First-principles data

4H-SiC, O_C-Ti_Si, 4H host, complex of charge +2 spanning the C site (4 Si atoms 1.88–1.90 Å away) and the Si site (4 C atoms 1.88–1.89 Å away) / r²SCAN (remark: such values missed their lab check) / initial-state Si 2p binding-energy shift from the perfect crystal (mean over 3 atoms 2.4 Å from the defect's centre): 1.78 eV / initial-state C 1s binding-energy shift from the perfect crystal (one atom 2.5 Å from the defect's centre): 0.63 eV / initial-state C 1s binding-energy shift from the perfect crystal (mean over 2 atoms 2.6 Å from the defect's centre): 0.64 eV / initial-state C 1s binding-energy shift from the perfect crystal (one atom 2.9 Å from the defect's centre): 1.27 eV / initial-state C 1s binding-energy shift from the perfect crystal (mean over 2 atoms 3.1 Å from the defect's centre): 1.08 eV / initial-state C 1s binding-energy shift from the perfect crystal (mean over 2 atoms 3.2 Å from the defect's centre): 1.02 eV